First-principles data

r2SCAN+rVV10 predicts that Cd4TeSe3 [Pmm2, orthorhombic] (at 300 K) has a phonon frequency below which 50% of the heat is carried of 24 cm⁻¹ and a phonon frequency below which 90% of the heat is carried of 65 cm⁻¹.